Formula; Space group; Case; Functional; Result
PdNi7Si8; Cm; +1% biaxial strain in the (010) plane; PBEsol; volume per atom 12.2 Å3/atom
ZrCu2Pb; P63/mmc, hexagonal; -; OFR2; volume per atom 17.3 Å3/atom
IrNi5; Cmmm, orthorhombic; -; PET-OMat-S (machine-learned potential); E_f 0.02 eV/atom
IrCu7; P4/mmm; +5.4% shear strain between [100] and [001]; vdW-DF-C09; calculated Eg 0.00 eV